Crystal, System, Functional, Remark, Result
HfSiO4 (amorphous), "reaction Hf-O + NH3 → Hf-NH2 + H-O of one molecule with one Hf-O bond, at one 2.07 Å bond picked as typical, with the attacked Hf bonded to 6 O, and the leaving O to 1 Si and 2 Hf at angles of 100° and 141° to the bond, in the product", r2SCAN+rVV10, a learned potential made the glass; other bonds change too; the attacked bond doesn't fully break, distance from the attacked Hf to the leaving O 2.19 Å; distance from the attacked Hf to the molecule's N 2.16 Å; distance from the molecule's N to the transferred H 2.96 Å; distance from the leaving O to the transferred H 0.98 Å
HfO2 (amorphous), "reaction Hf-O + NH3 → Hf-NH2 + H-O of one molecule with one Hf-O bond, at one 2.04 Å bond picked as typical, with the attacked Hf bonded to 6 O, and the leaving O to 3 Hf at angles of 103° and 140° to the bond, with the molecule beside it, before it reacts", r2SCAN+rVV10, a learned potential made the glass; other bonds change too, distance from the attacked Hf to the leaving O 2.05 Å; distance from the attacked Hf to the molecule's N 4.02 Å; distance from the molecule's N to the transferred H 1.08 Å; distance from the leaving O to the transferred H 3.24 Å
Hf2Si2O5N2 (amorphous), "reaction Hf-O + H2O → Hf-OH + H-O of one molecule with one Hf-O bond, at one 2.36 Å bond picked as typical, with the attacked Hf bonded to 6 O and 1 N, and the leaving O to 3 Hf at angles of 91° and 124° to the bond, with the molecule beside it, before it reacts", r2SCAN+rVV10, a learned potential made the glass, distance from the attacked Hf to the leaving O 2.31 Å; distance from the attacked Hf to the molecule's O 2.32 Å; distance from the molecule's O to the transferred H 0.97 Å; distance from the leaving O to the transferred H 3.21 Å